Computed values

Calculations on gaseous InMe3(OH2) (name: aquatrimethylindium) with binary-encounter-Bethe (BEB) theory on G0W0 levels//ωB97X-D3(BJ) (remark: not checked against measurements) yield a total electron-impact ionization cross section at 70 eV of 17.5 Å², a total electron-impact ionization cross section at 100 eV of 17.1 Å², a total electron-impact ionization cross section at 200 eV of 13.7 Å², a total electron-impact ionization cross section at 500 eV of 8.22 Å² and a total electron-impact ionization cross section at 1000 eV of 5.04 Å².

With binary-encounter-Bethe (BEB) theory on G0W0 levels//ωB97X-D3(BJ), we obtain for gaseous AlMe2(iPr) (name: isopropyldimethylaluminium) (remark: not checked against measurements) a total electron-impact ionization cross section at 70 eV of 19.2 Å², a total electron-impact ionization cross section at 100 eV of 18.3 Å², a total electron-impact ionization cross section at 200 eV of 14.1 Å², a total electron-impact ionization cross section at 500 eV of 8.05 Å² and a total electron-impact ionization cross section at 1000 eV of 4.83 Å².

With binary-encounter-Bethe (BEB) theory on G0W0 levels//ωB97X-D3(BJ), we obtain for gaseous isoprene (name: 2-methyl-1,3-butadiene) (remark: not checked against measurements) a total electron-impact ionization cross section at 70 eV of 13.3 Å², a total electron-impact ionization cross section at 100 eV of 12.8 Å², a total electron-impact ionization cross section at 200 eV of 10.0 Å², a total electron-impact ionization cross section at 500 eV of 5.83 Å² and a total electron-impact ionization cross section at 1000 eV of 3.52 Å².

With binary-encounter-Bethe (BEB) theory on G0W0 levels//ωB97X-D3(BJ), we obtain for gaseous Ir(SiH3)(CO)2 (name: dicarbonyl(silyl)iridium) (remark: not checked against measurements) a total electron-impact ionization cross section at 70 eV of 17.8 Å², a total electron-impact ionization cross section at 100 eV of 17.3 Å², a total electron-impact ionization cross section at 200 eV of 13.9 Å², a total electron-impact ionization cross section at 500 eV of 8.25 Å² and a total electron-impact ionization cross section at 1000 eV of 5.03 Å².

Calculations on gaseous SbClBr (name: bromochloroantimony) with binary-encounter-Bethe (BEB) theory on G0W0 levels//ωB97X-D3(BJ) (remark: not checked against measurements) yield a total electron-impact ionization cross section at 70 eV of 12.5 Å², a total electron-impact ionization cross section at 100 eV of 11.5 Å², a total electron-impact ionization cross section at 200 eV of 8.49 Å², a total electron-impact ionization cross section at 500 eV of 4.69 Å² and a total electron-impact ionization cross section at 1000 eV of 2.77 Å².

With binary-encounter-Bethe (BEB) theory on G0W0 levels//ωB97X-D3(BJ), we obtain for gaseous SeMe(SiH3) (name: methyl(silyl)selenium) (remark: not checked against measurements) a total electron-impact ionization cross section at 70 eV of 12.4 Å², a total electron-impact ionization cross section at 100 eV of 11.5 Å², a total electron-impact ionization cross section at 200 eV of 8.55 Å², a total electron-impact ionization cross section at 500 eV of 4.75 Å² and a total electron-impact ionization cross section at 1000 eV of 2.82 Å².

Calculations on gaseous CoMe(CO)2 (name: dicarbonyl(methyl)cobalt) with binary-encounter-Bethe (BEB) theory on G0W0 levels//ωB97X-D3(BJ) (remark: not checked against measurements) yield a total electron-impact ionization cross section at 70 eV of 13.1 Å², a total electron-impact ionization cross section at 100 eV of 13.4 Å², a total electron-impact ionization cross section at 200 eV of 11.6 Å², a total electron-impact ionization cross section at 500 eV of 7.46 Å² and a total electron-impact ionization cross section at 1000 eV of 4.71 Å².

Calculations on gaseous SbCl2(NMe2) (name: dichloro(dimethylamido)antimony) with binary-encounter-Bethe (BEB) theory on G0W0 levels//ωB97X-D3(BJ) (remark: not checked against measurements) yield a total electron-impact ionization cross section at 70 eV of 19.7 Å², a total electron-impact ionization cross section at 100 eV of 18.8 Å², a total electron-impact ionization cross section at 200 eV of 14.5 Å², a total electron-impact ionization cross section at 500 eV of 8.28 Å² and a total electron-impact ionization cross section at 1000 eV of 4.96 Å².

With binary-encounter-Bethe (BEB) theory on G0W0 levels//ωB97X-D3(BJ), we obtain for gaseous GaCl(NEtMe) (name: chloro(ethylmethylamido)gallium) (remark: not checked against measurements) a total electron-impact ionization cross section at 70 eV of 17.9 Å², a total electron-impact ionization cross section at 100 eV of 17.4 Å², a total electron-impact ionization cross section at 200 eV of 13.9 Å², a total electron-impact ionization cross section at 500 eV of 8.33 Å² and a total electron-impact ionization cross section at 1000 eV of 5.14 Å².

Calculations on gaseous SiI2 (name: diiodosilylene) with binary-encounter-Bethe (BEB) theory on G0W0 levels//ωB97X-D3(BJ) (remark: not checked against measurements) yield a total electron-impact ionization cross section at 70 eV of 14.7 Å², a total electron-impact ionization cross section at 100 eV of 13.2 Å², a total electron-impact ionization cross section at 200 eV of 9.39 Å², a total electron-impact ionization cross section at 500 eV of 5.06 Å² and a total electron-impact ionization cross section at 1000 eV of 2.96 Å².

With binary-encounter-Bethe (BEB) theory on G0W0 levels//ωB97X-D3(BJ), we obtain for gaseous MgH(iPr) (name: hydrido(isopropyl)magnesium) (remark: not checked against measurements) a total electron-impact ionization cross section at 70 eV of 13.1 Å², a total electron-impact ionization cross section at 100 eV of 12.3 Å², a total electron-impact ionization cross section at 200 eV of 9.27 Å², a total electron-impact ionization cross section at 500 eV of 5.24 Å² and a total electron-impact ionization cross section at 1000 eV of 3.13 Å².

With binary-encounter-Bethe (BEB) theory on G0W0 levels//ωB97X-D3(BJ), we obtain for gaseous ScH(OMe)2 (name: hydridodimethoxoscandium) (remark: not checked against measurements) a total electron-impact ionization cross section at 70 eV of 14.2 Å², a total electron-impact ionization cross section at 100 eV of 14.0 Å², a total electron-impact ionization cross section at 200 eV of 11.3 Å², a total electron-impact ionization cross section at 500 eV of 6.80 Å² and a total electron-impact ionization cross section at 1000 eV of 4.16 Å².